{"compound": "graphite (C)", "space_group": "#194", "system": "[1-100] axis strained uniaxially by +1.5%", "method": "rVV10", "theoretical VBM–CBM gap [eV]": 0.0, "lab value": "unstrained C (graphite, P63/mmc): band gap = 0.0 eV (0 K)"}
{"compound": "Sn5SSe3Te", "space_group": "I4mm", "system": "-1% uniaxial strain along [001]", "method": "SOGGA11", "average volume per atom [A^3/atom]": 26}
{"compound": "SrTiV2O8", "space_group": "#164", "system": "+3.6% biaxial (11-20) strain at constant perpendicular cell length", "method": "DFT-PBEsol", "remark": "doubtful", "orientationally averaged effective hole mass (harmonic average) [m₀]": 2.187}
{"compound": "Sc5HfLi4", "space_group": "#123", "system": "in the Sc5HfCu4 lattice", "method": "DFT-r2SCAN", "c33 [GPa]": 93.12, "c44 [GPa]": 39.26, "Poisson's ratio (Hill)": 0.341, "longitudinal sound speed in the polycrystalline material [km/s]": 5.316, "S-wave velocity of the polycrystalline material [km/s]": 2.613, "θD from the mean sound velocity [K]": 332.1}